LAK ΔSCF on r2SCAN geometries predicts that a Ta atom (bonded to 1 O at 2.03 Å and 4 N at 2.15 to 2.27 Å; 2.3 Å from the defect's centre; in the electrode's outer plane) at an N vacancy (in the electrode's outer plane) in a stack of amorphous Al2O3 between TaN(001) electrodes with 4.8 more O per nm² (remark: atoms' shifts narrowly missed their lab check; one small model of the interface; the stack has a lower, rebuilt form) has a difference of the Ta 4f binding energy from that of gaseous TaF5 (the solid's counted from the Fermi level, and the gas's from the vacuum level) of -11.87 eV and a core-level Ta 4f binding-energy shift (relative to the mean line inside the electrode without the defect) of -0.22 eV.